Computed values

| Formula | System | Method | Remark | Result |
|---|---|---|---|---|
| α-quartz silicon dioxide | C-Cu pair (C_{O}–Cu_{i}), in its lowest form at each charge | HSE06 | the supercell may bias an open shell's anisotropy; not checked against measurements | slope of the formation energy with tensile biaxial strain in the (001) plane (charge 0) -106 meV/%; slope of the formation energy with tensile strain under uniaxial stress along [100] (charge 0, minimum over orientations) -68 meV/%; slope of the formation energy with tensile strain under uniaxial stress along [100] (charge 0, maximum over orientations) -42 meV/% |
| aqueous oxidation of the Ge-Ge bond of GeH3-GeH3 (a cluster model of germanium) by H2O2 with F⁻ | 3 further explicit waters, etchant at 1 mol/L, its parts already together, one-step oxidation | LC-ωPBE-D3(BJ)/SMD//B3LYP-D4 | this method missed its lab check; ωB97M-V's barriers for Ge and SiGe are far above those from measured etch rates | Gibbs energy barrier at 25 °C (largest rise from the reactants or any minimum reached first) 188.4 kJ/mol; log10 of the Eyring rate per bond in s⁻¹ (25 °C, 1 mol/L of preassociated etchant) -20.2 |